Computed values

| compound | symmetry | system | functional | remark | transverse speed of sound in a polycrystal [km/s] | elastic Debye temperature [K] | observed |
|---|---|---|---|---|---|---|---|
| LiNi8 | I4/mmm | - | DFT-PBEsol | - | 3.308 | 503.4 | - |
| Sb3Sn | I4/mmm | - | DFT-PBEsol | - | 1.979 | 215.7 | - |
| ClI2Li3 | Imm2 | - | PBEsol+D3(BJ) | - | 1.082 | 122.2 | - |
| AsGe2Mg2P3 | C2 | - | DFT-PBEsol | - | 2.941 | 346.4 | - |
| CrGeV6 | P3 | - | PET-OMat-S (machine-learned potential) | - | 3.402 | 479.0 | - |
| CsK3S2 | I-42d | - | MACE-MPA-0 (machine-learned potential) | - | 1.868 | 184.5 | - |
| MgPbSe2 | Cm | - | PET-OMat-S (machine-learned potential) | - | 2.068 | 233.1 | - |
| Ca3HgO | Pm-3m | - | DFT (LDA) | doubtful | 2.595 | 310.0 | - |
| AgCrPt2 | P4/mmm | - | DFT-PBEsol | - | 2.422 | 329.8 | - |
| Zr | Fm-3m | - | DFT-PBEsol | - | 2.150 | 256.1 | Zr (P63/mmc): Debye temperature 291 K (low-temperature value); Zr (hexagonal, P63/mmc): transverse speed of sound 2250 m/s (298 K) |
| Pt2CoAl4 | P4/mmm | - | DFT-HSE06 | - | 2.849 | 384.6 | - |
| N6Sr | P2_1/m | - | DFT-r2SCAN | - | 2.297 | 317.0 | - |
| CrNiSb2 | P6_3/mmc | on the lattice of NiWSb2 | DFT-r2SCAN | - | 2.091 | 262.8 | - |
| BeHgSe5Zn3 | C2 | C2 order with 50% unlike pairs | PET-OMat-S (machine-learned potential) | - | 2.150 | 249.4 | - |
| CdPb2SnTe4 | Cccm | - | PET-OMat-S (machine-learned potential) | - | 1.559 | 161.6 | - |
| CaMg2S3 | C2/m | - | HSE12 | - | 4.243 | 521.6 | - |
| CoLaPtSi2 | P4/nmm | - | DFT-r2SCAN | - | 2.701 | 347.7 | - |
| Pd3Rh | Cmmm | - | DFT-r2SCAN | - | 2.408 | 329.8 | - |
| N2SSeTeY4 | P-1 | P-1 order with 80% unlike pairs | SevenNet-l3i5+D3(BJ) (machine-learned potential) | - | 2.247 | 267.4 | - |
| BRu | Immm | - | DFT-HSE06 | - | 4.337 | 666.2 | - |
| F6SbTl | R-3 | - | DFT-PBEsol | - | 1.124 | 147.8 | - |
| AsLa2N | Fd-3m | - | MACE-MPA-0+D3(BJ) (machine-learned potential) | - | 2.384 | 279.0 | - |
| beta-Al2O5Ti | Cmcm | - | HISS | - | 5.423 | 835.4 | - |
| Mn2N | P-31m | - | DFT-r2SCAN | - | 4.155 | 639.6 | - |